Simulation summary

| Formula | Space group | System | Theory | Remark | Result | experiment |
|---|---|---|---|---|---|---|
| BaSrAuZn | Amm2 | - | r²SCAN | - | resistivity times mean free path along worst axis 42.4 ×10⁻¹⁶ Ω m² | - |
| FeTaMoO6 | P42nm | - | r2SCAN+U | - | mean Bader basin volume (Fe) 9.4 Å³; mean Bader basin volume (Ta) 9.0 Å³; mean Bader basin volume (Mo) 9.4 Å³; mean Bader basin volume (O) 12.5 Å³ | - |
| Ni2CoGa | I4/mmm | - | r²SCAN | - | nearest neighbours (Ni–Co) 2.50 Å; nearest neighbours (Ni–Ga) 2.50 Å | - |
| AgRhS2 | P3m1 | - | HSE06 | - | calculated least direct gap 1.84 eV; calculated band gap with spin-orbit coupling 1.50 eV | - |
| Mg6Rh5Ir | Immm | - | r²SCAN | - | absorption of a small sphere in water (400 to 700 nm) 27 μm²/μm³; absorption of a small sphere in water (700 to 1350 nm) 4.6 μm²/μm³ | - |
| MoTeSe | P63mc | - | r2SCAN+rVV10 | - | bulk modulus 46 GPa | - |
| Zr3FeGa3Ge2 | P-62m | - | r²SCAN | - | resistivity times mean free path along worst axis 26.3 ×10⁻¹⁶ Ω m² | - |
| Ca2RhSn6 | Amm2 | - | r²SCAN | - | plasma frequency 4.36 eV; rms Fermi velocity 6.12 ×10⁵ m/s; resistivity times mean free path 17.5 ×10⁻¹⁶ Ω m²; lowest plasma frequency 2.49 eV; highest plasma frequency 5.10 eV; resistivity times mean free path along best axis 13.0 ×10⁻¹⁶ Ω m² | - |
| Ca2Cu3Si5 | Ibam | - | r²SCAN | - | permittivity at 633 nm (ε1) 8.6; permittivity at 633 nm (ε2) 20 | - |
| BiInTa2O8 | P-1 | - | r²SCAN | - | elastic constant (C11) 277 GPa; elastic constant (C12) 101 GPa; elastic constant (C13) 110 GPa; elastic constant (C22) 225 GPa; elastic constant (C23) 91.5 GPa; elastic constant (C33) 233 GPa | - |
| Na2Pb3I8 | C2/m | - | r2SCAN+rVV10 | - | calculated least direct gap with spin-orbit coupling 2.26 eV | - |
| BiMgNi2O6 | R3 | - | r2SCAN+U | metallic, and in good metals electrons carry most of the heat | bulk over shear modulus 2.54; longitudinal sound speed 5.99 km/s; transverse sound speed 3.04 km/s; mean sound speed 3.41 km/s; Debye temperature 460 K; minimum lattice thermal conductivity 1.4 W/(m K) | - |
| Sr3CaTi4O12 | C2 | - | r²SCAN | - | r2SCAN gap without the coupling 2.52 eV | - |
| Zr4NiRu3 | Pmmm | - | r²SCAN | - | bulk modulus 176 GPa | - |
| RbKNpBr6 | P-31c | 237Np nuclear gamma resonance (NGR) spectrum | r²SCAN | - | isomer shift against NpAl2 (Np) -2 mm/s | - |
| HfTaCo4 | F-43m | - | r²SCAN | - | states at the Fermi level 0.80 per eV per atom | - |
| CsRb2TlCl4 | P2/m | - | r2SCAN+rVV10 | - | mean electron mass 0.74 electron masses | - |
| V2O3 | P1 | - | r2SCAN+U | - | energy of formation -2.46 eV per atom | V2O3 (hexagonal, R-3c): formation enthalpy -2.5264 eV/atom (298 K) |
| SrMnSbO6 | P312 | - | r2SCAN+U | - | energy of formation -1.98 eV per atom | - |
| Ag3Br2Cl3 | Cm | - | r2SCAN+rVV10 | - | mean electron mass 0.93 electron masses | - |
| BaFe2GeN2 | P21/m | - | r²SCAN | - | nearest neighbours (Fe–N) 1.73 Å; nearest neighbours (Fe–Ge) 2.40 Å; nearest neighbours (Ba–N) 2.80 Å | - |
| LiGe3P3 | Pmc21 | - | r²SCAN | - | r2SCAN gap without the coupling 1.11 eV | - |
| BaCoPuSe3 | Cmcm | - | r2SCAN+rVV10 | - | band centre from the Fermi level (filled shells, Pu 5f) -0.83 eV; electrons per atom (filled shells, Se 4p) 4.8; band centre from the Fermi level (filled shells, Se 4p) -3.44 eV | - |
| BaPd6Ag6 | Immm | - | r²SCAN | - | calculated band gap 0.00 eV | - |